Simulation summary

crystal	system	theory	remark	reaction barrier measured from the adsorbed reactant [eV]
AlClI(ads) → AlI(ads) + Cl(ads) on Al/Cu-terminated η2-CuAl(001) in the b < c < a axis setting	-	RPBE//rev-vdW-DF2	-	0.43
the reaction Ru(Me-amd)2(CO)2* → Ru(CH3NC(CH3)NCH2)(Me-amd)(CO)2* + H* on Al-terminated RuAl(100) precovered with 22.3 Ru per nm²	1.61 nm² cell, Me-amd: N,N'-dimethylacetamidinate	r2SCAN+rVV10//rev-vdW-DF2	the same calculation in rev-vdW-DF2 missed its lab check on clean surfaces' barriers; may include the slab's own magnetism; an adsorbed state may be short-lived; the search may have missed a lower arrangement of the layer	0.53